First-principles data

## VMoRu in P4/nmm
MACE-MPA-0 (machine-learned potential) results
remark: without LO-TO splitting
highest-frequency Γ mode without LO–TO splitting: 269 cm⁻¹

## InAl₃P₃As in Cm
DD-r2SCANH results
computed widest DOS gap near the Fermi level EF: 2.515 eV
computed energy of the lowest unoccupied state relative to the highest occupied state: 2.515 eV

## Au-In-Al compound Au₃InAl in P2₁/m, (010) surface plane, 4.3 Å film
r2SCAN results
⟨dNN⟩: 2.642 Å
extent of the slab's atomic coordinates along the surface normal: 2.759 Å
shortest nearest-neighbor distance: 2.582 Å

## CuPt-ordered In2PAs in R3m, (11-20) surface, 4.2 Å film
HSE06@PBE results
CBM depth below vacuum: 3.32 eV